DFT results

| Crystal | Case | Method | Remark | Mean length of the stretching bonds [Å] |
|---|---|---|---|---|
| amorphous SiO2 with 4.1 OH per nm² | band of the antisymmetric C-H stretch of CH3 bonded to N (mixed with the symmetric C-H stretch of CH3 bonded to C; the lower in wavenumber of 2 such; one mode per cell) at the reacting site after the step O-H* + (O)2Hf(NEtMe)2* → (O)3Hf(NEtMe)* + HNEtMe (earlier: Hf(NEtMe)4 binds at O-H and loses NEtMe as HNEtMe, then the grafted group loses NEtMe as HNEtMe to another O-H), 1.5 nm² cell | rev-vdW-DF2 | one small patch, and a learned potential made the glass; the product may have lower forms | 1.106 |